At the PBE level, karelianite (vanadium trioxide) (sheared by +4.5% between the [11-20] and [1-100] axes) shows a largest atomic spin magnetic moment of 1.051 μB. Measurements on unstrained V2O3 (R-3c) find an ordered moment of 1.2 μB (for V).
According to PBE+D3(BJ), AuBiH4 in Cmmm has a formation enthalpy of 0.5 eV per atom.
According to PET-MAD-S 1.6 (machine-learned potential), Pd<sub>3</sub>Ag<sub>3</sub>Sn<sub>2</sub> in Pmm2 ((100) in-plane biaxial strain of -0.8%) has an energy difference ΔE with respect to the unstrained lattice of 1.166 meV per atom and a mean in-plane stress (negative in compression) of -1.316 GPa.
According to PBE, WTiO<sub>4</sub> in I-4m2 has a frequency of the lowest Γ-point optical mode (negative values denote imaginary frequencies) of 113.0 1/cm.